First-principles data

Mn2FeAs2 in Ibam by r2SCAN -> volume 17 Å3/atom